compound, symmetry, case, functional, remark, result
random bcc W0.25Mo0.75 alloy, -, -, r²SCAN, -, lattice constant a 3.154 Å; mean Mo-Mo bond length 2.731 Å; mean Mo-W bond length 2.732 Å; mean W-W bond length 2.737 Å
wz-AlN with a cation-site In concentration of 8.33%, -, "(0001) thin film under -3% biaxial strain, one quasirandom Al44In4N48 supercell", r²SCAN+rVV10, not checked against measurements, lattice constant a 3.044 Å; lattice constant c 5.119 Å
polar orthorhombic (Pca21) HfO2 with Ti on 9.38% of the cation sites, -, "stress-free, one quasi-random Hf29Ti3O64 cell", LDA, not checked against measurements, lattice constant a 5.166 Å; lattice constant b 4.947 Å; lattice constant c 4.976 Å
"Pca2₁ Hf0.5Zr0.5O2 with 6.25% Al on cation sites, compensated by vacancies on 1.56% of O sites", -, "(111) thin film under +1% biaxial strain, one quasirandom Hf15Zr15Al2O63 supercell", r²SCAN, not checked against measurements, lattice constant a 5.290 Å; lattice constant b 5.043 Å; lattice constant c 5.073 Å
cubic rocksalt (B1) Al0.83Sc0.17N with 2.08% indium substitution on the cation sublattice, -, "zero pressure, one Al39Sc8InN48 SQS", PBEsol, not checked against measurements, lattice constant a 4.147 Å
"Al0.67Sc0.33N, layered hexagonal, buckling suppressed by constraint, Si dopant on 18.8% and compensating V_cation on 6.25% of cation sites", -, "zero pressure, one Al20Sc16Si9N48 SQS", PBEsol, not checked against measurements, lattice constant a 3.394 Å; lattice constant c 4.291 Å
zinc blende GaN with Y on 8.33% of the cation sites, -, "stress-free, one quasi-random Ga44Y4N48 cell", LDA, not checked against measurements, lattice constant a 4.516 Å
"ZrO2 in the polar orthorhombic Pca2_1 structure with Al replacing 12.5% and Ge replacing 6.25% of the cations, charge-balanced by vacancies on 3.12% of the O sites", -, "zero pressure, one Zr26Al4Ge2O62 SQS", PBEsol, not checked against measurements; the polar phase is strongly distorted, lattice constant a 5.262 Å; lattice constant b 5.007 Å; lattice constant c 5.043 Å
TiO2 in its rutile form, -, "(110) film clamped to the lattice of RhO2, space group Cmm2, the ideal rutile cell's axes a ≤ b", LDA, not checked against measurements, lattice constant a 4.464 Å; lattice constant b 4.464 Å; lattice constant c 3.061 Å; volume per formula unit 30.50 Å³; largest deviation of a cell angle from 90° 0.9 degrees
wurtzite-type Al0.75Sc0.25N doped with silicon on 8.33% of the cation sites and carbon on 8.33% of the anion sites, -, "zero pressure, one Al32Sc12Si4C4N44 SQS", r²SCAN+rVV10, not checked against measurements, lattice constant a 3.224 Å; lattice constant c 4.978 Å
"AlN, layered hexagonal, buckling suppressed by constraint, cation-site dopants Li (4.17%) and Ti (8.33%)", -, "zero pressure, one Al42Ti4Li2N48 SQS", LDA, not checked against measurements, lattice constant a 3.299 Å; lattice constant c 4.104 Å
layered hexagonal (held flat) AlN with Gd on 16.7% of the cation sites, -, "clamped to the wurtzite phase's (0001) plane at +3% biaxial strain, one quasi-random Al40Gd8N48 cell", r²SCAN+rVV10, not checked against measurements, lattice constant a 3.324 Å; lattice constant c 4.554 Å
"layered hexagonal ZnO doped with 33.3 cat% Sr, held flat", -, "zero pressure, one Zn32Sr16O48 SQS", r²SCAN, not checked against measurements, lattice constant a 3.636 Å; lattice constant c 4.937 Å
cubic rocksalt (B1) Al0.83Sc0.17N with 12.5% indium substitution on the cation sublattice, -, "zero pressure, one Al34Sc8In6N48 SQS", r²SCAN+rVV10, not checked against measurements, lattice constant a 4.216 Å
wz-AlN with a cation-site La concentration of 33.3%, -, "(0001) thin film under +3% biaxial strain, one quasirandom Al32La16N48 supercell", PBEsol, not checked against measurements, lattice constant a 3.478 Å; lattice constant c 5.246 Å
layered hexagonal (held flat) Al0.67Sc0.33N with Mg on 6.25% of the cation sites and compensating vacancies on 2.08% of the N sites, -, "stress-free, one quasi-random Al29Sc16Mg3N47 cell", LDA, not checked against measurements, lattice constant a 3.432 Å; lattice constant c 4.230 Å
"Zn0.67Mg0.33O, layered hexagonal, buckling suppressed by constraint, Sn dopant on 2.08% and compensating V_cation on 2.08% of cation sites", -, "zero pressure, one Zn30Mg16SnO48 SQS", r²SCAN+rVV10, not checked against measurements, lattice constant a 3.439 Å; lattice constant c 4.366 Å
rutile TiO2 with 1 Al_Ti and 1 H_i per 8-f.u. cell, -, "(110) film with in-plane lattice fixed to SnO2, most favorable arrangement found, P1 symmetry, a ≤ b in the ideal rutile frame", PBEsol, not checked against measurements, lattice constant a 4.551 Å; lattice constant b 4.616 Å; lattice constant c 3.211 Å; volume per formula unit 33.65 Å³; largest deviation of a cell angle from 90° 3.9 degrees
"Al-doped, O-deficient anatase TiO2 (2 Al_Ti + 1 V_O in 8 f.u.)", -, "SG P-1, 1 SQS cell, unstressed, ideal-anatase axes a ≤ b", LDA, not checked against measurements; the anatase cell is partly reconstructed; its symmetry isn't settled, lattice constant a 3.392 Å; lattice constant b 3.577 Å; lattice constant c 10.213 Å; volume per formula unit 30.11 Å³; largest deviation of a cell angle from 90° 13.0 degrees
polar orthorhombic (Pca21) Hf0.5Zr0.5O2, -, "(101) film at -3% biaxial strain, one quasi-random Hf16Zr16O64 cell", LDA, not checked against measurements, lattice constant a 5.201 Å; lattice constant b 4.847 Å; lattice constant c 5.002 Å
"layered hexagonal Al0.75Sc0.25N doped with 8.33 cat% Y, held flat", -, "epitaxially strained to the (0001) plane of the wurtzite phase at +2% biaxial strain, single Al32Sc12Y4N48 SQS", r²SCAN+rVV10, not checked against measurements, lattice constant a 3.349 Å; lattice constant c 4.470 Å
wurtzite AlN co-doped with Ca (16.7% of cation sites) and Zr (16.7% of cation sites), -, "(0001) thin film under -2% biaxial strain, one quasirandom Al32Ca8Zr8N48 supercell", r²SCAN, not checked against measurements, lattice constant a 3.244 Å; lattice constant c 5.264 Å
"Pca2₁ Hf0.5Zr0.5O2 with 12.5% In on cation sites, compensated by vacancies on 3.12% of O sites", -, "zero pressure, one Hf14Zr14In4O62 SQS", LDA, not checked against measurements, lattice constant a 5.164 Å; lattice constant b 5.024 Å; lattice constant c 5.051 Å
rock salt Zn0.67Mg0.33O with uncompensated vacancies on 6.25% of the O sites, -, "zero pressure, one Zn32Mg16O45 SQS", r²SCAN+rVV10, not checked against measurements, lattice constant a 4.224 Å
wz-AlN with a cation-site Er concentration of 8.33%, -, "zero pressure, one Al44Er4N48 SQS", PBEsol, not checked against measurements, lattice constant a 3.171 Å; lattice constant c 5.023 Å
"zinc blende Al0.67Sc0.33N doped with Ti on 12.5% of cation sites, charge-compensated by cation vacancies on 4.17% of cation sites", -, "zero pressure, one Al24Sc16Ti6N48 SQS", r²SCAN, not checked against measurements, lattice constant a 4.581 Å
perovskite-phase CaTiO3 with 2 scandium substituted for titanium and 1 oxygen vacancy for every 8 formula units, -, "minimum-energy configuration among those sampled, fully optimized, P1 symmetry, a ≤ b ≤ c in pseudocubic notation", r²SCAN+rVV10, not checked against measurements, lattice constant a 3.832 Å; lattice constant b 3.834 Å; lattice constant c 3.905 Å; volume per formula unit 57.37 Å³; mean bond angle at the anions that join octahedra 151.4 degrees; largest deviation of a cell angle from 90° 0.4 degrees
layered hexagonal (held flat) Al0.67Sc0.33N with Hf on 18.8% of the cation sites and compensating vacancies on 6.25% of the cation sites, -, "stress-free, one quasi-random Al20Sc16Hf9N48 cell", r²SCAN+rVV10, not checked against measurements, lattice constant a 3.528 Å; lattice constant c 4.395 Å
"(In, Ta) co-doped anatase TiO2 (1 In_Ti + 1 Ta_Ti in 8 f.u.)", -, "lowest-energy arrangement identified, zero stress, space group P-42m, ideal anatase cell setting with a ≤ b", r²SCAN+rVV10, not checked against measurements; its symmetry isn't settled, lattice constant a 3.813 Å; lattice constant b 3.813 Å; lattice constant c 9.832 Å; volume per formula unit 35.74 Å³
cubic (zinc blende) Al0.67Sc0.33N with compensating V_cation and V_N at 2.08% and 2.08% of their respective sublattices, -, "zero pressure, one Al31Sc16N47 SQS", LDA, -, lattice constant a 4.502 Å
"Pca2₁ HfO2 with 3.12% Ba on cation sites, compensated by vacancies on 1.56% of O sites", -, "(001) thin film under 0% biaxial strain, one quasirandom Hf31BaO63 supercell", LDA, not checked against measurements, lattice constant a 5.202 Å; lattice constant b 4.979 Å; lattice constant c 5.023 Å
HfCuSi, Pnma, axes b < a < c, r²SCAN, -, lattice constant a 6.418 Å; lattice constant b 3.877 Å; lattice constant c 7.222 Å